Calculated properties

## HgScAu2Si2 in P-6m2
SCAN results
DOS within ~0.2 eV of E_F: 0.302 states/eV per atom

## delafossite PdCoO2 in R-3m, [1-100] axis strained by +1.5%, remaining dimensions unchanged
HSE06 results
DOS within ~0.2 eV of E_F: 0.078 states/eV per atom
total energy per atom referenced to zero strain: 2.569 meV atom⁻¹
uniaxial stress σ (positive in tension): 5.382 GPa

## tetragonal Ni5SiAs in P4/mmm, uniaxial [001] strain of +1%
LDA results
DOS within ~0.2 eV of E_F: 0.502 states/eV per atom
total energy per atom referenced to zero strain: 0.303 meV atom⁻¹
uniaxial stress σ (positive in tension): 1.074 GPa

## cubic Y4Se3S in Pm-3m
r2SCAN results
remark: doubtful: the k-mesh, or the interpolation on it, may be too coarse
DOS within ~0.2 eV of E_F: 0.448 states/eV per atom

## cubic MgSnNi2 in Fm-3m
LDA results
DOS within ~0.2 eV of E_F: 0.465 states/eV per atom
average band velocity magnitude at E_F: 6.844 10⁵ m/s

## cubic NbAgNi4 in F-43m
HSEsol results
DOS within ~0.2 eV of E_F: 0.420 states/eV per atom
Hill shear modulus: 92.02 GPa
VRH-averaged elastic modulus E: 243.6 GPa
second-order elastic constant C11: 336.5 GPa
second-order elastic constant C12: 177.2 GPa
second-order elastic constant C44: 101.3 GPa

## orthorhombic Li2Al in Cmcm
PBEsol results
DOS within ~0.2 eV of E_F: 0.262 states/eV per atom

## WVSiGe3 in Amm2
r2SCAN results
DOS within ~0.2 eV of E_F: 0.340 states/eV per atom
Drude ħω_p (rms average over x, y and z): 3.808 eV
ρ × λ (directional average): 16.83 10⁻¹⁶ Ω m²

## Ba2O5I in C2
r2SCAN results
DOS within ~0.2 eV of E_F: 0.511 states/eV per atom

## rhombohedral Sc2SiTe in R-3m, +2% biaxial strain parallel to (10-10)
HSE06 results
DOS within ~0.2 eV of E_F: 0.116 states/eV per atom
total energy per atom referenced to zero strain: 7.659 meV atom⁻¹
direction-averaged in-plane stress σ_ip (positive for tension): 2.634 GPa

## tetragonal Zn4La in I4/mmm
vdW-DF-C09 results
DOS within ~0.2 eV of E_F: 0.315 states/eV per atom

## CrPd3 in Pm-3m, on the lattice of CrRh3
LDA results
DOS within ~0.2 eV of E_F: 1.078 states/eV per atom
average band velocity magnitude at E_F: 2.788 10⁵ m/s
spin polarization P close to the Fermi level: 64.42 %
highest spin magnetic moment among all atomic sites: 2.290 μ_B

## tetragonal Pd5SnSe2 in I4/mmm, -1.5% biaxial strain parallel to (001)
rVV10 results
DOS within ~0.2 eV of E_F: 0.398 states/eV per atom
total energy per atom referenced to zero strain: 3.225 meV atom⁻¹
direction-averaged in-plane stress σ_ip (positive for tension): -2.060 GPa

## cubic perovskite strontium ferrate(IV)
r2SCAN+SOC results
DOS within ~0.2 eV of E_F: 0.167 states/eV per atom
highest spin magnetic moment among all atomic sites: 3.327 μ_B
max. abs. orbital moment on a single atom: 0.016 μ_B
lab value: ordered moment = 2.7 μB (cubic perovskite, for Fe, 77 K, stoichiometric, helical order)

## tetragonal AgZr3 in I4/mmm, at the lattice parameters of MgZr3
HISS results
DOS within ~0.2 eV of E_F: 1.026 states/eV per atom
average band velocity magnitude at E_F: 2.993 10⁵ m/s

## orthorhombic Ti3B4 in Immm
WC results
DOS within ~0.2 eV of E_F: 0.352 states/eV per atom

## L10 NiFe in P4/mmm, under +3.6% shear between [001] and [100]
MS1 results
DOS within ~0.2 eV of E_F: 0.600 states/eV per atom
average band velocity magnitude at E_F: 5.102 10⁵ m/s
spin polarization P close to the Fermi level: -48.81 %
highest spin magnetic moment among all atomic sites: 2.792 μ_B
total energy per atom referenced to zero strain: 4.601 meV atom⁻¹
tangential stress: 3.857 GPa
lab value: unstrained Fe0.5Ni0.5 (alloy, Fm-3m): ordered moment = 2.6 μB (for Fe, neutron diffraction and magnetometry)

## Hf2TaSe3Te3 in P3m1, -3% biaxial strain in the (0001) plane
TM results
DOS within ~0.2 eV of E_F: 0.433 states/eV per atom

## rhombohedral YInH6 in R-3m
GAM results
DOS within ~0.2 eV of E_F: 0.100 states/eV per atom

## Sr4CdCuP2As2 in Pm
LDA results
DOS within ~0.2 eV of E_F: 0.389 states/eV per atom

## hcp elemental gallium
r2SCAN results
DOS within ~0.2 eV of E_F: 0.366 states/eV per atom
average band velocity magnitude at E_F: 16.75 10⁵ m/s

## Ta2Si in P-3m1
LDA results
DOS within ~0.2 eV of E_F: 0.430 states/eV per atom
average band velocity magnitude at E_F: 5.044 10⁵ m/s

## tetragonal YTiWIr2 in I-4m2
PBEsol results
DOS within ~0.2 eV of E_F: 0.651 states/eV per atom
Hill shear modulus: 59.81 GPa
VRH-averaged elastic modulus E: 162.1 GPa
second-order elastic constant C11: 269.3 GPa
second-order elastic constant C12: 135.6 GPa
second-order elastic constant C13: 151.0 GPa

## tetragonal V2Pt3Zn in P4/mmm
r2SCAN+SOC results
DOS within ~0.2 eV of E_F: 0.570 states/eV per atom

## cubic La3ZrO in Pm-3m
AM05 results
DOS within ~0.2 eV of E_F: 1.015 states/eV per atom
Hill shear modulus: 32.54 GPa
VRH-averaged elastic modulus E: 84.02 GPa
second-order elastic constant C11: 102.9 GPa
second-order elastic constant C12: 49.15 GPa
second-order elastic constant C44: 36.96 GPa

## TaW5 in Cmmm, -3.6% uniaxial strain along [001], other dimensions held
HSE06 results
DOS within ~0.2 eV of E_F: 0.259 states/eV per atom
total energy per atom referenced to zero strain: 35.62 meV atom⁻¹
uniaxial stress σ (positive in tension): -20.35 GPa

## tetragonal Y2Sc2Si2N in I4/mmm
HISS results
DOS within ~0.2 eV of E_F: 0.515 states/eV per atom

## monoclinic Sc2MoC2 in C2/c
r2SCAN+SOC results
DOS within ~0.2 eV of E_F: 0.492 states/eV per atom

## PbSiGe2 in C2/m
vdW-DF3-opt1 results
DOS within ~0.2 eV of E_F: 0.082 states/eV per atom

## tetragonal Y2Ti2GeSi in P4mm
SCAN results
DOS within ~0.2 eV of E_F: 0.958 states/eV per atom

## cubic Ti3TaN in Pm-3m
PBEsol results
DOS within ~0.2 eV of E_F: 0.566 states/eV per atom
Hill shear modulus: 98.21 GPa
VRH-averaged elastic modulus E: 251.9 GPa
second-order elastic constant C11: 295.2 GPa
second-order elastic constant C12: 141.7 GPa
second-order elastic constant C44: 115.8 GPa

## tetragonal AuCu5Sn2 in I4/mmm
HSE06 results
DOS within ~0.2 eV of E_F: 0.259 states/eV per atom